CsRbV2N4 (F-43m); PBEsol+SOC (remark: doubtful: the cell and its end members may not have kept one structure); energy of mixing from RbVN2 and CsVN2 in the Fd-3m structure: -1.274 meV/atom